AlBaGaTe4 in P4/nbm, tetragonal / DFT-HSE06 / calculated band gap 1.79 eV
Pt3S3Se2Te in P3m1, trigonal / HSEsol / calculated band gap 0.00 eV
Ir2PtRh in I-4m2, tetragonal / r2SCAN-L / calculated band gap 0.00 eV
MgSe3Te2Zn4 in R3m, rhombohedral, +2% (0001) biaxial strain, out-of-plane dimension fixed / RS-DDH+SOC / calculated band gap 1.27 eV
CoCuO2 delafossite / MS2 / calculated band gap 1.13 eV
YSc2AlN4 in Cmmm, +3.6% biaxial strain in the (010) plane / DFT-HSE06 / calculated band gap 1.28 eV
CGe2Si4Sn in Pm, monoclinic, (001) in-plane biaxial strain of +1% / DFT-HSE06 / calculated band gap 0.00 eV
AuNi2W in P4/mmm, tetragonal / DFT-HSE06 / calculated band gap 0.00 eV
RbSbSn in R3m, rhombohedral / DFT-PBEsol / calculated band gap 0.29 eV
TiAg3 in P63/mmc, +2% biaxial strain in the (0001) plane / HSE03 / calculated band gap 0.00 eV
InPSeSn in P3m1, trigonal, lattice fixed to that of SnInAsSe / r2SCAN+rVV10 / calculated band gap 0.18 eV
GaLiPt in P63/mmc, hexagonal / DFT-HSE06 / calculated band gap 0.00 eV